{"formula": "isolated ZrO₂(111) slab of 5 cation planes built from the cubic P4̄3m phase", "case": "-4.5% biaxial strain, clean surfaces, symmetry-constrained", "xc": "one-shot HSE06 on r2SCAN+rVV10 orbitals and geometries", "remark": "not checked against measurements", "energy of the corresponding bulk at the same strain with respect to unstrained monoclinic (P21/c) bulk [meV per cation]": 224.5}